First-principles data

r2SCAN gives silicon dangling bond with two Si neighbors and one O neighbor, near the interface between Si(001) and Al₂O₃ (0.6 Å into the Si from interface 2, the lower (001) face of Si against Al2O3, total charge +1, reaction: Si-H + H on an anion → bare Si + H2) (remark: one path at one site in one model; the reactants have a lower arrangement; only H's modes are counted; the same calculation in HSE06 missed its lab check) a zero-point correction to the forward barrier (with hydrogen) of -0.112 eV, a zero-point correction to the forward barrier (with deuterium) of -0.079 eV, a zero-point correction to the reverse barrier (with hydrogen) of 0.054 eV, a zero-point correction to the reverse barrier (with deuterium) of 0.038 eV, a zero-point correction to the reaction energy (with hydrogen) of -0.166 eV and a zero-point correction to the reaction energy (with deuterium) of -0.117 eV. RPBE ΔSCF on r²SCAN+rVV10 geometries predicts that an Al atom (in CH3AlCl; bonded to C and Cl, and to Co and 2 Si of the surface) of reacted AlMe2Cl (split into CH3AlCl (on Co and Si) and CH3 (on Si)) on bare CoSi2(111), ending in a Si-Co-Si trilayer (coverage 0.91 per nm²) (remark: its lab check passed, but had no case like this; its calibration, in a metal, may not carry over; other products may be lower) has a core-level Al 2p3/2 binding energy (from the Fermi level, calibrated to one measured line) of 73.18 eV. r²SCAN + Kubo-Greenwood on PBEsol geometries predicts that C randomly substituted for Si in TiSi₂ (titanium disilicide) (Fddd) (11.9 defects per 100 lattice sites, i.e. 18% of the Si sublattice, static lattice, directionally averaged) (remark: not checked against measurements; the lattice partly rebuilt itself on relaxing) has a residual resistivity of 167 μΩ cm and a residual resistivity per defect concentration of 14 μΩ cm per % of sites. harmonic transition-state theory on optB88-vdW//rev-vdW-DF2 gives the reaction Ru(EtCp)(dmpd)* → Ru(CH3C(CH)CHC(CH2)CH3)(EtCp)* + H* on Ru(0001) precovered with 7.5 NH per nm² (1.59 nm² cell, dmpd: 2,4-dimethylpentadienyl) (remark: the same calculation in rev-vdW-DF2 missed its lab check on clean surfaces' barriers; any barrier to entering the layer is left out; may be too fast, as any rise to the separated fragments isn't counted) a log10 of the reaction probability per collision from the gas (300 °C, if the layer doesn't block it) of -2.1. r²SCAN+rVV10//rev-vdW-DF2 predicts that the reaction CH* → C* + H* on N-terminated ε-TaN(10-11) (remark: the same calculation in rev-vdW-DF2 missed its lab check) has an activation barrier from the adsorbed reactant of 2.05 eV. r²SCAN+rVV10 gives Hf₀.₅Zr₀.₅O₂ with the monoclinic P21/c structure and 6.25% cationic substitution by Ti (stress-free, Hf₁₅Zr₁₅Ti₂O₆₄ SQS supercell, one configuration) a mean Bader charge of Ti of 2.35 e, a mean Bader charge of Hf of 2.72 e, a mean Bader charge of Zr of 2.68 e and a mean Bader charge of O of -1.34 e. PBEsol + non-self-consistent spin-orbit coupling on rescaled r²SCAN geometries gives a free-standing [100] NW (diameter 0.82 nm) of RhAl (rhodium aluminide) (Pm3̄m) (12-atom Al₆Rh₆ repeat unit, axial transport at 300 K) (remark: not checked against measurements) a ballistic conductance (Fermi level shifted by -0.2 eV) of 5.99 G₀, a ballistic conductance (Fermi level shifted by -0.1 eV) of 5.98 G₀, a ballistic conductance (Fermi level shifted by +0.1 eV) of 5.96 G₀ and a ballistic conductance (Fermi level shifted by +0.2 eV) of 5.38 G₀. r²SCAN+rVV10 predicts that a Si atom (bonded to 3 H and N, and to N of the surface) of intact adsorbed SiH3(NiPr2) on TiN(100) (clean surface) (areal coverage of 0.86 per square nanometer) has a shortest bond length Si-H of 1.54 Å, a longest bond length Si-H of 1.63 Å, a bond length Si-N of 1.77 Å, a bond length Si-N (to the surface) of 1.76 Å and a height above the adsorbate-free surface's top heavy atom of 1.7 Å. RPBE//r²SCAN+rVV10 predicts that the reaction Hf* + 4 Cl* + Hhfac(g) → Hf vacancy + HfCl3(hfac)(g) + HCl(g) at a top Hf atom (originally bonded to 4 O and 3 Cl) on surface-chlorinated monoclinic HfO₂(1̄11) (Cl coverage: 9.2 atoms/nm²) (1.31 nm² surface cell) (remark: r2SCAN+rVV10 missed its lab check on which materials etch; includes the strain of a crowded layer; may include a rearrangement of the surface) has an overall reaction energy per atom removed of -2.33 eV. HSE06 at r²SCAN's lattice gives the carbon interstitial (Cᵢ) in beta-silicon nitride (charge +3, Cs symmetry, local vibrational mode: the 3rd highest of 3, in a phonon gap) (remark: its lab check passed, but had no case like this; may lie within the host's longitudinal optical band) a harmonic wavenumber of 772 cm-1. r²SCAN+rVV10 predicts that wz-AlN with a cation-site La concentration of 33.3% (film orientation (0001), +1% biaxial strain, Al₃₂La₁₆N₄₈ simulation cell, one quasi-random structure) has a density of 4.819 g/cm³, an effective polar phonon frequency (perpendicular to c) of 398 cm-1 and an effective polar phonon frequency (along c) of 374 cm-1. r²SCAN+rVV10 predicts that trimethylaluminium adsorbed on a full inhibitor layer of (dimethylamino)trimethylsilane (bound by SiMe3(NMe2) + H* → SiC3H9* + C2H7N; 2.8 per nm²), less one molecule per cell, on amorphous SiO2 with 4.1 OH per nm² (1.45 nm² cell) (remark: one patch of a glass that a learned potential made; the slab has a lower form) has a shortest distance from the molecule's Al to the surface's O of 2.02 Å, a height of the precursor's Al above the undisturbed layer's top heavy atom of -0.3 Å and a net Bader charge of the adsorbed molecule of 0.02 e.